Calculated properties

GGA-PBEsol predicts that TiCo$_2$Hg (Fm$\bar{3}$m, #225) has a mean Fermi velocity ⟨v$_F$⟩ of 2.766 10⁵ m/s.
GGA-PBE predicts that B2 CoAl (Pm-3m) (remark: doubtful) has a mean Fermi velocity ⟨v$_F$⟩ of 2.776 10⁵ m/s.
GGA-PBEsol gives AgSn (P3m1, #156) a mean Fermi velocity ⟨v$_F$⟩ of 10.98 10⁵ m/s.
WC predicts that AuAg (P-6m2) has a mean Fermi velocity ⟨v$_F$⟩ of 12.76 10⁵ m/s and an energy per atom referenced to the CuPt-type structure of 9.32 meV atom⁻¹.
r²SCAN gives AlNb (P4/mmm, #123) (same cell size and shape as AlMn) (remark: doubtful) a mean Fermi velocity ⟨v$_F$⟩ of 7.244 10⁵ m/s.
GGA-PBEsol gives NaZn$_2$ (P6/mmm, #191) (remark: doubtful) a mean Fermi velocity ⟨v$_F$⟩ of 8.880 10⁵ m/s.
r²SCAN predicts that TiGe (P6$_3$/mmc, #194) (remark: doubtful) has a mean Fermi velocity ⟨v$_F$⟩ of 3.091 10⁵ m/s.
r²SCAN predicts that GaSnAs$_2$ (R$\bar{3}$m, #166) (pressure: 7.5 GPa) (remark: doubtful) has a mean Fermi velocity ⟨v$_F$⟩ of 10.50 10⁵ m/s.
LDA (VWN) gives AuAgSn (R3m, #160) (remark: doubtful) a mean Fermi velocity ⟨v$_F$⟩ of 9.081 10⁵ m/s.
revPBE predicts that In (P63/mmc) (remark: doubtful) has a mean Fermi velocity ⟨v$_F$⟩ of 13.11 10⁵ m/s.
LDA (VWN) gives AgCuAuSn (F-43m) a mean Fermi velocity ⟨v$_F$⟩ of 10.80 10⁵ m/s.
GGA-PBEsol predicts that rock salt AgF (uniaxial strain ε = +2.4% along [001]) has a mean Fermi velocity ⟨v$_F$⟩ of 2.413 10⁵ m/s.
WC gives Ge (P63/mmc) (remark: doubtful) a mean Fermi velocity ⟨v$_F$⟩ of 12.57 10⁵ m/s.
GGA-PBEsol gives LiNiO$_2$ (C2/m, #12) (biaxial ε$_∥$ = +4.5%, (100) plane) a mean Fermi velocity ⟨v$_F$⟩ of 1.627 10⁵ m/s, a DOS spin polarization near E$_F$ of 99.68 %, a largest on-site spin moment of 0.747 μ_B and a direction-averaged in-plane stress σ$_{ip}$ (positive for tension) of 6.966 GPa.